Calculations on Rh substituting for Fe in cubic perovskite SrFeO3 in Pm-3m (12.5% Rh) with PBEsol yield a density of states within about 0.4 eV of the Fermi energy of 0.299 states/eV per atom, a DOS spin polarization near EF of -4.82 %, a net spin magnetic moment per cell of 24.04 μB and a maximum local spin moment of 2.693 μB.
With PBEsol, we obtain for a neutral Sc vacancy in Sc2AsTe in P63/mmc (32-atom cell) (remark: doubtful: the average over energy may be far from the value at the Fermi level itself, and can even change the other way) a density of states within about 0.4 eV of the Fermi energy of 0.401 states/eV per atom.